DFT results

Within r2SCAN, a Zn atom (bonded to 4 O; 3.76 Å from the defect) at an O vacancy holding one H (charge -1; as H on metal; the missing O was bonded to 2 In and 2 Zn; nearest metals Zn at 1.8 Å, In at 1.9 Å, In at 1.9 Å, Zn at 2.5 Å and Zn at 3.1 Å) in amorphous multicomponent oxide with In, Ga and Zn cations in a mole ratio of 5:1:6 (remark: such values missed their lab check; a learned potential made the glass; the structure isn't a minimum in HSE06; metals trap two of the electrons, and in HSE06 such forms are almost never as stable as charge +1) is found to have a ⁶⁷Zn C_Q of 20.9 MHz and an asymmetry parameter of the nuclear quadrupole interaction of 0.20. Within r2SCAN, interfacial Mo at coincident Ir(111)/w-AlN(000-1) (N-terminated) (0.77 nm² of interface per solute atom, surface cell ratio 4:3, relative rotation 30°, residual AlN strain 1% / 1%) (remark: not checked against measurements; an idealized interface, with no sites tried inside the AlN) is found to have a segregation energy at the most stable site, relative to a substitutional site in bulk Ir (negative = favorable segregation) of -0.04 eV. Al(N(CH3)2)3 adsorbed on Al-terminated RuAl(100) precovered with 6.2 CO per nm² (1.61 nm² cell) was studied in rev-vdW-DF2 (remark: this method missed its lab check on clean surfaces; an adsorbed state may be short-lived; it binds differently on the clean surface), where its shift in adsorption energy vs. the clean surface (positive if weaker) equals 2.26 eV. Within r2SCAN, a substitutional Pd impurity at the Ti site in rutile (TiO2) (spin state with total moment 0 μB for defect charge 0 and 1 μB for defect charge -1) (remark: depends on the cell's size; this method missed its lab check) is found to have an acceptor ionization energy (0/−1) of 1.28 eV and a (0/−1) thermodynamic transition level below the conduction band edge of 0.94 eV. Within RPBE//r2SCAN+rVV10, the ligand transfer F* + Al(C2H5)3 → C2H5* + AlF(C2H5)2, which hands C2H5 to a top Al atom (originally bonded to 3 O and 3 F) on fluorine-passivated α-Al2O3(0001) with 15.3 fluorine atoms per nm² (1.37 nm^2 surface supercell) (remark: not checked against measurements) is found to have an adsorption energy of the unreacted molecule (negative = exothermic) of 0.38 eV and an energy of reaction from isolated reactants to desorbed products, with the surface in its most stable structure found of 1.25 eV. the aqueous cleavage of the Ge-Ge bond of Ge(OGeH3)(GeH3)2-GeH3 (a cluster model of germanium under its native oxide) by F⁻ (3 further explicit waters, etchant at 1 mol/L, direct path with no adduct) was studied in LC-ωPBE-D3(BJ)/SMD//B3LYP-D4 (remark: this method missed its lab check; no saddle was found, so a constrained structure stands in for it), where its free energy of activation for step 1 (Ge-Ge bond rupture with Ge-F bond formation) relative to the separate reactants at 25 °C equals 140.0 kJ/mol. molybdenum interstitial in amorphous Ta3N5 (defect charge +6, ensemble average over cells) was studied in r2SCAN (remark: a learned potential made the glass), where its atoms-in-molecules charge of Mo in the pre-migration state equals 2.37 e, its initial-state total magnetic moment for migration equals 0.0 μB, its NN distance of Mo (initial state, IS, of the migration path) equals 1.83 Å and its strain energy of the glass in the initial state of migration equals 8.30 eV. Within r2SCAN, an O atom (bonded to 2 In and 1 Ga; 3.31 Å from the defect) at an O vacancy holding one H (charge -1; as H on metal; the missing O was bonded to 4 In; nearest metals In at 2.0 Å, In at 2.0 Å, In at 2.5 Å, In at 2.5 Å and Zn at 3.4 Å) in amorphous In-Ga-Zn oxide (In:Ga:Zn = 10:1:1) (remark: such values missed their lab check; a learned potential made the glass; it may ionize in a larger cell; metals trap two of the electrons, and in HSE06 such forms are almost never as stable as charge +1) is found to have a ¹⁷O quadrupolar coupling constant C_Q of 3.44 MHz and an asymmetry parameter of the nuclear quadrupole interaction of 0.68. Within HSE06 on r2SCAN+rVV10 geometries, a 6-layer stack of BN in Ab Bc Ab Ca Bc Ca stacking (sites lettered from the bottom, anions in capitals) (remark: not checked against measurements) is found to have a calculated bandgap of 5.4 eV. Within PBEsol on r2SCAN+rVV10 geometries, a capacitor at V = 0 (film: wurtzite Al0.67Sc0.33N (0001), both electrodes: TiN (111) with Ti termination) (8 cation planes thick, ordered alloy with zigzag chains of the rarer cation, rock-salt TiN strained to fit the film, abrupt single-domain model, with Hf in place of all the outermost cations at its top interface, polarized away from the top interface) (remark: the same calculation in HSE06 missed its lab check; the electrode is strained by up to 5.6%) is found to have an electron Schottky barrier height with polarization pointing away from the interface of 0.56 eV, a Schottky barrier for electrons ΦBn (P toward the contact) of 1.54 eV, a p-type SBH (polarization away from the interface) of 2.37 eV and a φBp at the interface where P points from the film into the electrode of 1.39 eV. 2H-phase WSe2 (P63/mmc) with 6.25% substitution of O for Se (dopant density 2.0×10²¹ cm⁻³) (layered bulk, neutral dopants in a periodic supercell, undoped r2SCAN+rVV10 lattice parameters, without SOC) was studied in HSE06 on r2SCAN+rVV10 geometries (remark: this method missed its lab check; other states lie between the host-like edges), where its calculated ΔEg on doping (host-like band edges) equals -0.017 eV. Within rev-vdW-DF2, the reaction Ir(EtCp)(chd)* → Ir(chd)* + (EtCp)* on Ir(211) precovered with 1.6 (EtCp) per nm² (1.82 nm² cell, chd: 1,3-cyclohexadiene) (remark: this method missed its lab check on clean surfaces' barriers; an adsorbate's ring lies on the surface, and has nearly left its metal; the barrier may be far too high, as the path may not begin at the reactant's lowest pose) is found to have an activation barrier relative to the adsorbed reactant of 0.88 eV.